Task: estimate the HSE06@PBE result for a sheet of HfSSe (Cm) (2 layers).
Answer: computed min. direct gap 1.619 eV

Q: What does PBEsol give for B3 titanium(IV) carbide?
A: The computed max. energy gap near E_F is 0.352 eV and the computed energy separation between the highest filled and lowest empty states is 0.352 eV.

Q: What does r2SCAN give for substitutional arsenic on the silicon site (As(Si)) (6-fold site) in PdNiSi₂ (P2₁/m) (1/16 substitution)?
A: The DOS within ~0.4 eV of E_F is 0.320 states/eV per atom.

Task: estimate the SevenNet-0 (machine-learned potential) result for L12 LaPd₃.
Answer: formation energy -0.8 eV/atom